Q: What does DFT (PBEsol) give for GdSbO4 (space group P2/c, #13)?
A: The lattice constant a is 5.199 Å, the lattice constant b is 5.541 Å, the lattice constant c is 5.372 Å, the density is 7.428 g/cm³, the mean distance to the nearest neighbour is 2.020 Å and the β of the conventional cell is 97.66 °.